{"formula": "TiAgAl₃ intermetallic", "sg": "P3m1", "case": "at 5 GPa", "xc": "PET-MAD-S 1.6 (machine-learned potential)", "cell volume per atom [A^3/atom]": 17.0}
{"formula": "ordered Sr₀.₅Ca₀.₅F₂", "sg": "P4/mmm", "case": "(001) plane strained biaxially by -2%", "xc": "PET-OMAD-S (machine-learned potential)", "energy relative to the unstrained structure [meV/atom]": 5.789, "average in-plane normal stress (+ tensile, − compressive) [GPa]": -3.272}
{"formula": "Sr₂Ga₂Se₅ (strontium gallium selenide)", "sg": "Ima2", "xc": "DFT (PBEsol)", "cell volume per atom [A^3/atom]": 26.6}
{"formula": "ordered CoS₀.₅Se₀.₅", "sg": "I4̄2d", "xc": "PET-OMat-S (machine-learned potential)", "cell volume per atom [A^3/atom]": 16.8}
{"formula": "ordered Sr₀.₅Ca₀.₅CuF₄", "sg": "I422", "xc": "DFT (PBEsol)", "heat of formation [eV/atom]": -2.70}
{"formula": "Ag₂GaAsSe₄", "sg": "I4̄", "xc": "LAK", "cell volume per atom [A^3/atom]": 28.1}
{"formula": "ScPt₂Cu intermetallic", "sg": "P4/mmm", "xc": "DFT (r2SCAN)", "heat of formation [eV/atom]": -0.96}
{"formula": "UFe4Si4", "sg": "I4/m", "case": "+3.6% biaxial strain in the (001) plane", "xc": "HISS", "remark": "not the ground state", "net magnetization [μ_B/atom]": 0.66}
{"formula": "TiSSe", "sg": "I2₁2₁2₁", "case": "uniaxial strain ε = -1% along [010]", "xc": "GW (G0W0@PBE)", "calculated energy gap [eV]": 2.17}
{"formula": "NbTi2Si3C6", "sg": "P3m1", "xc": "DFT (LDA)", "cell volume per atom [A^3/atom]": 11.5}
{"formula": "ZrTiSnS₆ (zirconium titanium tin sulfide)", "sg": "R3", "case": "(0001) plane strained biaxially by +2%", "xc": "HSE06+D3", "lattice strain Δd/d0 of the (0001) planes [%]": -0.985}
{"formula": "MnFeCoNi intermetallic", "sg": "R3m", "case": "(0001) plane strained biaxially by +1.5%", "xc": "optPBE-vdW", "net magnetization [μ_B/atom]": 0.86, "experiment": "unstrained MnFeCoNi (fcc, Fm-3m): saturation moment per atom = 0.19 μB (as-cast, not at 0 K)"}